r2SCAN meta-GGA predicts that molybdenum borocarbide (Mo2BC) (Cmcm) has a Δa/a (%) per 1% ΔV/V of 0.34, a percentage b-axis strain at 1% volumetric strain of 0.34 and a Δc/c (%) per 1% ΔV/V of 0.32.
r2SCAN meta-GGA predicts that Ag2HgGeO4 (Fmm2) has a Δa/a (%) per 1% ΔV/V of 0.75, a percentage b-axis strain at 1% volumetric strain of 0.21 and a Δc/c (%) per 1% ΔV/V of 0.03.
r2SCAN meta-GGA gives Mn5SiB2 (I4/mcm) a Δa/a (%) per 1% ΔV/V of 0.27 and a Δc/c (%) per 1% ΔV/V of 0.46.
r2SCAN meta-GGA gives Ca2ZnO3 (Cmc21) a Δa/a (%) per 1% ΔV/V of 0.32, a percentage b-axis strain at 1% volumetric strain of 0.19 and a Δc/c (%) per 1% ΔV/V of 0.49.